r2SCAN ΔSCF on r2SCAN+rVV10 geometries predicts that a surface Ru atom (bonded to H and 9 Ru; 1.2 Å below the adsorbate-free surface's top heavy atom; one of 2 alike) beside intact adsorbed 3-hexyne on Ru(0001), with a quarter layer of O in hcp hollows (2×2) (coverage 0.99 per nm²) (remark: its lab check passed, but had no case like this) has a BE(Ru 3d5/2) relative to the Fermi edge with single-line experimental calibration of 279.53 eV, a ruthenium 3d5/2 core-electron binding energy shift (ΔCEBE) from the same level in the substrate of -0.46 eV, a Ru 3d5/2 CLS in the initial-state approximation, relative to the substrate peak of -0.41 eV and a Ru 3d5/2 final-state shift vs. the substrate line of -0.05 eV. r2SCAN ΔSCF on r2SCAN+rVV10 geometries gives a surface Ru atom (bonded to H, 6 Al and 4 Ru; 0.1 Å above the adsorbate-free surface's top heavy atom; one of 2 alike) beside reacted SiH3(NiPr2) (split into C6H15NSi (on Al and Ru) and 2 × H (on Ru)) on clean (110) surface of RuAl (adsorbate coverage of 1.00 per nm²) (remark: its lab check passed, but had no case like this; its calibration, in a metal, may not carry over; other products may be lower) a BE(Ru 3d5/2) relative to the Fermi edge with single-line experimental calibration of 278.66 eV.